First-principles data

AlI4 adsorbed on Al/Cu-terminated η2-CuAl(001) (axes b < c < a) / rev-vdW-DF2 (remark: some starts fell apart, so it may be short-lived) / shortest bond from adsorbate Al to surface Cu 2.35 Å / shortest bond from adsorbate I to surface Al 2.71 Å / longest Al-I bond length within the adsorbate 2.94 Å